Simulation summary

Formula, Case, Functional, Lattice constant a [Å], Mean distance to the nearest neighbour [Å], Height between the outermost atoms [Å]
NiSO, two-dimensional crystal, rev-vdW-DF2, 3.067, 2.045, 2.146